First-principles data

- the reaction CH3C(CH3)CH3* → CH3C(CH2)CH3* + H* on Ru/Si-terminated CsCl-type RuSi(110): optB88-vdW//rev-vdW-DF2 (remark: the same calculation in rev-vdW-DF2 missed its lab check) activation barrier relative to the adsorbed reactant 0.66 eV
- the reaction MoF5* + Si* → MoF4* + SiF* on Si-terminated hexagonal MoSi2(10-11): rev-vdW-DF2 (remark: this method puts whole depositions too far uphill; the surface itself rearranges) ΔE_rxn (species adsorbed separately) -0.69 eV
- amorphous SiO2 with 4.1 OH per nm², reaction OH* + PhSH → SPh* + H2O (PhSH = benzenethiol), 1.45 nm² cell, gas at 10 Pa: transition-state theory on HSE06-D3(BJ)//r2SCAN+rVV10 (remark: r2SCAN+rVV10 missed its lab check on sticking probabilities; one patch of a glass that a learned potential made; the slab has a lower form) Arrhenius activation energy at 250 °C, relative to the adsorbed state 1.85 eV, log10 of the forward rate constant from the adsorbed state (s⁻¹) at 250 °C -6.7, log10 of the reverse rate constant in s⁻¹ at 250 °C 2.0, log10 of the reaction probability per surface collision at 250 °C -14.6
- p(2×1)-O/Mo(110) (0.5 ML, threefold hollow), surface Mo atom (bonded to O and 10 Mo, and to C of the adsorbate; 1.0 Å below the adsorbate-free surface's top heavy atom) beside reacted AlEt3 (split into C4H10Al (on O) and C2H5 (on Mo)), adsorbate coverage of 0.89 per nm²: RPBE ΔSCF on r2SCAN+rVV10 geometries (remark: its lab check passed, but had no case like this; other products may be lower) Mo 3d5/2 core-level binding energy relative to EF (calibrated against one experimental peak) 228.13 eV, Mo 3d5/2 binding energy shift relative to the substrate peak 0.23 eV
- OH-terminated amorphous Ta2O5 (4.7 OH nm⁻²), reaction C4H12NSi* + H2 → C4H13NSi + H* at a full inhibitor layer of bis(dimethylamino)dimethylsilane (bound by SiMe2(NMe2)2 + H* → SiC4H12N* + C2H7N; 3.1 per nm²), 1.27 nm² supercell, gas pressure 10 Pa: transition-state theory on HSE06-D3(BJ)//r2SCAN+rVV10 (remark: r2SCAN+rVV10 missed its lab check on layers' densities and losses; from a constrained structure, not a true saddle; one patch of a glass that a learned potential made; the loss may only thin the layer; the slab has a lower form; with estimated vibrations) log10 of the site-normalised net rate (s⁻¹) at 150 °C, parallel reactions not considered -25.8, log10 of the site-normalised net rate (s⁻¹) at 250 °C, parallel reactions not considered -20.1, log10 of the site-normalised net rate (s⁻¹) at 350 °C, parallel reactions not considered -16.3, log10 of the site-normalised net rate (s⁻¹) at 450 °C, parallel reactions not considered -13.4
- AlN(0001) fully covered by NH2 and NH3 in a 3:1 ratio, one per top Al site, reaction N-H* + HfCp(NMe2)3 → N-Hf(C5H5)(NMe2)2* + HNMe2 (HfCp(NMe2)3 = (cyclopentadienyl)tris(dimethylamido)hafnium), 1.00 nm² of surface per supercell: HSE06-D3(BJ)//r2SCAN+rVV10 (remark: r2SCAN+rVV10 missed its lab check on barriers; the polar slab has an unscreened field; the product isn't quite the equation's) activation barrier from the adsorbed state 2.28 eV, ΔETS (vs. separated reactants) 1.45 eV
- the bcc Mo(110) / 44.3 O atoms per nm² / bcc W(110) junction, listed from the bottom up, strained by up to 0.3%, close-packed rows parallel: DFT (PBEsol) (remark: the same calculation in r2SCAN missed its lab check; an idealized interface; the parted faces rebuild; a lower structure may exist) minimum work of separation 0.49 J m-2
- O vacancy with added H near the Si4O5N2/Si(001) interface, z = 0.3 Å into amorphous Si4O5N2, with z = 0 at interface 1: r2SCAN meta-GGA (remark: one site in one model; its depth differs with its charge; the same calculation in HSE06 missed its lab check) thermodynamic charge-state transition energy (0/-1) from the top of the silicon valence band 0.69 eV